RbAgHfTe3 (P2_1/m) by hybrid DFT (HSE06) → calculated smallest valence-to-conduction band separation at the same k-point 0.77 eV
Cs2S2 (Immm) by hybrid DFT (HSE06) → calculated smallest valence-to-conduction band separation at the same k-point 2.92 eV, calculated Eg^SOC 2.70 eV
ordered InAs0.25P0.75 (Amm2) by DFT (r2SCAN) → calculated smallest valence-to-conduction band separation at the same k-point 0.72 eV
CuZn2AlTe4 (I-42m) by hybrid DFT (HSE06) → calculated smallest valence-to-conduction band separation at the same k-point 2.19 eV, calculated Eg^SOC 1.94 eV
spinel Fe2GeO4 by r2SCANh → calculated smallest valence-to-conduction band separation at the same k-point 1.78 eV, ρ 5.59 g/cc, energy above the convex hull of competing phases 7 meV atom⁻¹ [experiment: optical gap = 2.3 eV (spinel, single crystal, approximate, optical absorption edge), density = 5.55 g/cm³ (spinel)]
Ba2La2Se5 (Cmcm) by r2SCAN+rVV10 → calculated smallest valence-to-conduction band separation at the same k-point 1.84 eV
CuMg2GaS4 (I-42m) by hybrid DFT (HSE06) → calculated smallest valence-to-conduction band separation at the same k-point 2.96 eV, calculated Eg^SOC 2.95 eV
Ga3AsTe2Se (Cm) by hybrid DFT (HSE06) → calculated smallest valence-to-conduction band separation at the same k-point 1.29 eV